Computed values

non-crystalline InGaZnO4, O atom (bonded to 3 In and 1 Zn; 3.41 Å from the defect) at an O vacancy (charge 0; the missing O was bonded to 2 Ga and 1 Zn; nearest metals Ga at 1.6 Å, Ga at 1.6 Å, Zn at 2.0 Å, Zn at 3.8 Å and In at 3.8 Å) / HSE06 on r2SCAN geometries (remark: such values missed their lab check; a learned potential made the glass) / NQCC C_Q for ¹⁷O 2.55 MHz